DFT results

Crystal; Space group; Theory; Remark; E_mix (ref. HfNb3O8 and HfW3O8, both Pmmm) [meV/atom]
WNb2HfO8; Pmmm, No. 47; PBEsol; doubtful: the cell and its end members may not have kept one structure; 8.193
W2NbHfO8; Pmmm, No. 47; PBE; doubtful: it includes the strain energy of another functional's geometry; 14.06